Simulation summary

PZT 50/50 (R3m), niobium substitutional on zirconium (NbZr)
functional: r²SCAN with HSE06 band edges
remark: less sure for a partly filled d or f shell; a charge may not be stable; the host's gap is unsure; this method missed its lab check
transition level above valence band (+1/0): 3.34 eV
transition level below conduction band (+1/0): 0.54 eV